When a surface Hf atom (bonded to 5 O and N, and to As of the adsorbate; 1.3 Å below the adsorbate-free surface's top heavy atom) beside intact adsorbed AsH3 on HfO2(001) (monoclinic, aminated, 3.8 bridging NH2 + 3.8 bridging OH per nm²) (adsorbed at an areal density of 0.95/nm²) is calculated with r²SCAN on r²SCAN+rVV10 geometries (remark: the surface is metastable, as it has a lower form), the Bader charge of Hf (ground state) is 2.57 e and the Bader charge of Hf (with the core hole, counting its charge) is 2.69 e.